AlInGa4Te3S3 (Cm) by HSE12s (remark: doubtful: it includes the strain energy of another functional's geometry) -> mixing enthalpy with respect to Cm In2Ga4Te3S3 and Cm Al2Ga4Te3S3 -12.87 meV per atom